Computed values

Ga$_{2}$CuIr$_{4}$Mn in P4/mmm was studied in GAM, where its volume equals 13.9 Å³/atom. PtNiMo$_{5}$Ti in Pmm2 was studied in r2SCAN meta-GGA, where its volume equals 15.0 Å³/atom. Ruddlesden-Popper strontium orthostannate in I4/mmm was studied in rigid-ion Morse (force field), where its volume equals 15.0 Å³/atom. Within EAM (force field), CuPd$_{4}$CoW$_{2}$ in P4/mmm is found to have a volume of 14.7 Å³/atom. Within DFT (PBEsol), Y$_{2}$MgCaO$_{8}$ in Cm is found to have a volume of 12.6 Å³/atom. Al$_{4}$AgCo$_{2}$ in R-3m (spins alternating (11-20) planes) was studied in DFT (PBEsol), where its volume equals 13.7 Å³/atom. LiAu$_{7}$ in I4/mmm was studied in BEEF-vdW, where its volume equals 18.0 Å³/atom. Sb3Ga2P2As3 in Cm was studied in DFT (PBEsol), where its volume equals 25.8 Å³/atom. Within PET-OMat-S (machine-learned potential), SnGaLa$_{4}$Ge$_{4}$ in P4/m is found to have a volume of 26.0 Å³/atom. PdAuSb4 in P4/mmm was studied in PET-OMat-S (machine-learned potential), where its volume equals 25.6 Å³/atom. Within MACE-MPA-0 (machine-learned potential), diniobium carbide in P-3m1 is found to have a volume of 14.1 Å³/atom. Ba3VN3 in Cmcm was studied in PET-OMat-S (machine-learned potential), where its volume equals 22.2 Å³/atom.